DFT results

According to r2SCAN+rVV10, the 180° polarization domain wall on (10-10) in wurtzite-structure ZnO (IDB* boundary on {10-10}, -1% equibiaxial strain ⊥ c) (remark: not checked against measurements; small changes of the gap are unreliable) has a calculated band gap (of a single domain, on the supercell's k-mesh) of 1.20 eV, a calculated band gap (with the walls, on the supercell's k-mesh) of 1.19 eV, a valence band edge relative to a single domain's of 0.05 eV and a conduction band edge relative to a single domain's of 0.03 eV.

At the DFT-r2SCAN level, zb-Al0.83Sc0.17N:Gd with Gd on 4.17% of cation sites (σ = 0, single SQS configuration, Al38Sc8Gd2N48) (remark: the same calculation in HSE06 missed its lab check; 4f levels left out) shows a calculated band gap (counting any defect levels) of 3.22 eV.

At the r2SCAN+rVV10 level, polar orthorhombic (Pca21) ZrO2 with Be on 3.12% of the cation sites and compensating vacancies on 1.56% of the O sites ((001) film at 0% biaxial strain, one quasi-random Zr31BeO63 cell) (remark: not checked against measurements) shows a calculated band gap (counting any defect levels) of 4.03 eV.

At the DFT-PBEsol level, (Ga, F)-codoped ZrO2 in the antipolar Pbca structure (12.5% cation and 6.25% anion substitution, respectively) (σ = 0, single SQS configuration, Zr28Ga4O60F4) (remark: not checked against measurements) shows a calculated band gap (counting any defect levels) of 3.65 eV.

At the DFT (LDA) level, rutile TiO2 ((001) film strained 25% of the way to the lattice of RuO2, space group P42/mnm) (remark: not checked against measurements) shows a calculated band gap of 1.84 eV.

At the DD-PBE0 on r2SCAN+rVV10 geometries level, the rutile modification of TiO2 ((110) film strained 50% of the way to the lattice of RhO2, space group Ima2) (remark: not checked against measurements) shows a calculated band gap of 2.96 eV.

At the DFT-PBEsol level, vacancy-compensated Sr-doped Pca2₁ Hf0.5Zr0.5O2, Sr on 3.12% of cation sites and vacancies on 1.56% of O sites ((001) film, in-plane biaxial strain -3%, a single quasi-random Zr16Hf15SrO63 configuration) (remark: not checked against measurements) shows a calculated band gap (counting any defect levels) of 3.70 eV.

According to HSE06 on r2SCAN+rVV10 geometries, wurtzite Al0.67Sc0.33N alloyed with La at 16.7% of the cation sites ((0001) film, in-plane biaxial strain -1%, a single quasi-random Al24Sc16La8N48 configuration) (remark: this method missed its lab check) has a calculated band gap (counting any defect levels) of 3.28 eV.

According to HSE06 on r2SCAN+rVV10 geometries, the 8-formula-unit anatase TiO2 supercell with 1 Sn substituted for Ti (fully relaxed, space group P-42m) (remark: not checked against measurements) has a calculated band gap of 3.74 eV.

According to HSE06 on r2SCAN+rVV10 geometries, vacancy-compensated Ca-doped Pca2₁ HfO2, Ca on 6.25% of cation sites and vacancies on 3.12% of O sites (fully relaxed, one Hf30Ca2O62 SQS, uniform shift-across (SA) switching path through Pbcm, O passing through the cation planes) has a calculated band gap (at the transition state) of 4.94 eV.

At the DFT-HSE06 level, wurtzite-structure ZnO alloyed with Mg at 50% cation-site occupancy, Mg atoms filling entire columns along c (fully relaxed Zn24Mg24O48 supercell) (remark: this method missed its lab check) shows a calculated band gap (counting any defect levels) of 3.71 eV.

According to r2SCAN+rVV10, antipolar Pbca ZrO2 co-doped with 3.12% Al and 3.12% Ga on the cation sublattice and charge-compensated by 1.56% vacancies on the O sublattice (σ = 0, single SQS configuration, Zr30AlGaO63) (remark: not checked against measurements) has a calculated band gap (counting any defect levels) of 4.09 eV.

At the DFT-r2SCAN level, orthorhombic antipolar HfO2 (space group No. 61, Pbca) containing barium on 3.12% of its cation sites and charge-balancing oxygen vacancies on 1.56% of its O sites (in-plane cell vectors of the polar phase's (111) plane scaled by -2% biaxial strain, own orientation of lowest energy, one special quasi-random Hf31BaO63 cell) (remark: not checked against measurements) shows a calculated band gap (counting any defect levels) of 4.67 eV.

At the HSE06 on r2SCAN+rVV10 geometries level, vacancy-compensated Ca-doped Pca2₁ ZrO2, Ca on 3.12% of cation sites and vacancies on 1.56% of O sites ((111)-oriented film at 0% biaxial strain, single Zr31CaO63 special quasirandom structure, lowest unconstrained polarization-switching path found for 32 formula units) shows a calculated band gap (at the transition state) of 5.45 eV.

According to HSE06 on r2SCAN+rVV10 geometries, wurtzite Al0.75Sc0.25N alloyed with Y at 8.33% of the cation sites (zero stress, single Al32Sc12Y4N48 SQS, lowest-energy unconstrained switching path found, 48 f.u. reversed) has a calculated band gap (at the transition state) of 3.91 eV.

According to DFT-HSE06, polar o-ZrO2 co-doped on the cation sublattice with Lu (6.25%) and Ta (6.25%) (σ = 0, single SQS configuration, Zr28Lu2Ta2O64) (remark: not checked against measurements) has a calculated band gap (counting any defect levels) of 5.32 eV.

According to DFT-PBEsol, non-polar orthorhombic (Pbcn) HfO2 with Al on 12.5% of the cation sites and compensating vacancies on 3.12% of the O sites, with the dopants filling adjacent cation planes in turn, normal to the polar phase's a axis (fully relaxed Hf28Al4O62 supercell) (remark: not checked against measurements) has a calculated band gap (counting any defect levels) of 4.17 eV.

At the DFT-HSE06 level, polar orthorhombic (Pca21) HfO2 with N on 1.56% of the anion sites and F on 1.56% of the anion sites (fully relaxed Hf32O62NF supercell) (remark: not checked against measurements) shows a calculated band gap (counting any defect levels) of 5.70 eV.

According to G0W0@PBEsol on r2SCAN+rVV10 geometries, BaTiO3 crystallized in a perovskite lattice (+2% biaxially strained (110) film, Cm structure) (remark: not checked against measurements) has a calculated band gap of 4.51 eV.

At the HSE06 on r2SCAN+rVV10 geometries level, the 180° (110) domain wall of tetragonal PbTiO3 (remark: not checked against measurements) shows a calculated band gap (of a single domain, on the supercell's k-mesh) of 2.92 eV, a calculated band gap (with the walls, on the supercell's k-mesh) of 2.92 eV, a valence band edge relative to a single domain's of -0.04 eV and a conduction band edge relative to a single domain's of -0.04 eV.

At the DFT-PBEsol level, Ruddlesden-Popper Sr2HfO4 ((001) film at -2% biaxial strain, space group Pbca) (remark: not checked against measurements) shows a calculated band gap of 4.20 eV.

According to HSE06 on r2SCAN+rVV10 geometries, vacancy-compensated Sr-doped Pca2₁ ZrO2, Sr on 3.12% of cation sites and vacancies on 1.56% of O sites (0% biaxially strained (001) film, disorder represented by a single Zr31SrO63 SQS, concerted polarization flip via Pbcm as the oxygens pass between cations from one side of their plane to the other) has a calculated band gap (at the transition state) of 4.81 eV.

At the HSE06 on r2SCAN+rVV10 geometries level, an anti-aligned PtS2 bilayer in the AbC AcB registry (+4% in-plane biaxial strain, sites labeled bottom to top, uppercase for anions and lowercase for cations) (remark: not checked against measurements) shows a calculated band gap of 1.62 eV.

According to HSE06 on r2SCAN+rVV10 geometries, a 180° domain wall on the (010) plane of Pca2_1 Hf0.5Zr0.5O2 (with the tetragonal pattern kept and the polar layers in register, cations ordered in planes that alternate along c, at -3% biaxial strain across the polar axis) (remark: not checked against measurements) has a calculated band gap (of a single domain, on the supercell's k-mesh) of 5.62 eV, a calculated band gap (with the walls, on the supercell's k-mesh) of 5.46 eV, a valence band edge relative to a single domain's of 0.16 eV and a conduction band edge relative to a single domain's of 0.01 eV.